Simulation summary

r²SCAN+rVV10 run on the 180° domain wall on (11-20) in R3c LiNb0.364Ta0.636O3, the Y wall, one random arrangement of 220 sites (remark: not checked against measurements) finished: wall energy = 112 mJ/m², mean barrier for the wall to move one step, held flat = 29 mJ/m²
HSE06 on r²SCAN+rVV10 geometries run on 180-degree domain wall lying in the (100) plane of tetragonal PbTiO3, out-of-plane-polarized, biaxial in-plane strain ε∥ = +2% (remark: not checked against measurements; the domains themselves are metastable; the cell's two walls may interact; a lower form on the path isn't counted) finished: wall energy = 125.4 mJ/m²